Within DFT (r2SCAN), a Zn atom (neighbours O at 1.93, 1.94 and 1.98 Å; H at 1.71 Å; nearest metal Zn at 2.87 Å; 1.71 Å from the defect) at an O vacancy holding one H (charge 0; as H on metal; the missing O was bonded to 2 Ga and 1 Zn; nearest metals Zn at 1.6 Å, Ga at 1.9 Å, Ga at 2.7 Å, Zn at 2.8 Å and Zn at 3.6 Å) in underdense amorphous InGaZnO4 of density 5.24 g/cm³ (remark: not checked against measurements; a learned potential made the glass; the isotropic part lacks core polarization; this form is never the stable one in HSE06) is found to have an isotropic value of the ⁶⁷Zn hyperfine A tensor of 24.8 MHz, a ⁶⁷Zn HFC tensor principal value of least magnitude of 22.3 MHz, a zinc-67 principal hyperfine parameter A of intermediate magnitude of 23.1 MHz and a ⁶⁷Zn hyperfine tensor eigenvalue of greatest magnitude of 28.9 MHz.

A Zn atom (neighbours O at 1.93, 1.96, 2.00 and 2.02 Å; nearest metal Ga at 3.18 Å; 4.7 Å from the defect) at an O vacancy holding one H (charge 0; as H on metal; the missing O was bonded to 2 Ga and 1 Zn; nearest metals Zn at 1.7 Å, Ga at 2.1 Å, Ga at 2.5 Å, Ga at 3.0 Å and Ga at 3.2 Å) in amorphous GaZnO_x (Ga/Zn = 2/1) was studied in DFT (r2SCAN) (remark: not checked against measurements; a learned potential made the glass; it may ionize in a larger cell; the isotropic part lacks core polarization; this form is never the stable one in HSE06), where its isotropic value of the ⁶⁷Zn hyperfine A tensor equals 13.5 MHz, its ⁶⁷Zn HFC tensor principal value of least magnitude equals 13.1 MHz, its zinc-67 principal hyperfine parameter A of intermediate magnitude equals 13.2 MHz and its ⁶⁷Zn hyperfine tensor eigenvalue of greatest magnitude equals 14.3 MHz.